Simulation summary

crystal & space group & method & result & expt. \\
\hline
KNaZnSn & Pmmn & HSE06 & calculated smallest valence-to-conduction band separation at the same k-point 0.34 eV & - \\
Li3CuSiSe4 & P-43m & HSE06 & magnetization M 0.00 μB per atom & - \\
VNiB$_2$ & Pnma & PBE & calculated density 6.25 g/cc; energy relative to competing phases 82 meV atom⁻¹; atomisation energy per atom 6.19 eV per atom; DOS at E$_F$ 0.44 per eV per atom & - \\
LuNi$_2$Al & F$\bar{4}$3m & r2SCAN & formation enthalpy -0.14 eV per atom & - \\
YCuAs$_2$ & P4/nmm & r2SCAN & formation enthalpy -0.93 eV per atom & - \\
NaAlS2 & R-3m & HSE06 & formation enthalpy -1.31 eV per atom & - \\
barite-type BaSeO$_4$ & - & r2SCANh & formation enthalpy -1.88 eV per atom & formation enthalpy = -1145 kJ/mol (orthorhombic) \\
PtBr2 & I41/a & r2SCAN+rVV10 & magnetization M 0.00 μB per atom & - \\
FeCr$_2$Se$_4$ & Fd$\bar{3}$m & r2SCAN & average volume per atom 20.8 Å^3/atom & - \\
Tl$_2$PdCl$_4$F$_2$ & I4/mmm & HSE06 & calculated smallest valence-to-conduction band separation at the same k-point 1.72 eV & - \\
CsAgS & Cmcm & optB86b-vdW & calculated density 4.67 g/cc & - \\
hexagonal Mn3Ge & P63/mmc & r2SCAN & largest local moment 3.67 Bohr magnetons; spontaneous magnetization 0.56 T; magnitude of the spin polarisation of the Fermi-level density of states 27 %; energy of the lowest non-ferromagnetic order relative to the ferromagnetic state -88 meV per magnetic atom & ordered moment = 2.4 μB (D0_19, for Mn, 77 K, composition Mn3.4Ge); Mn3Ge (D0_22, I4/mmm): saturation magnetisation = 0.09 T (298 K) \\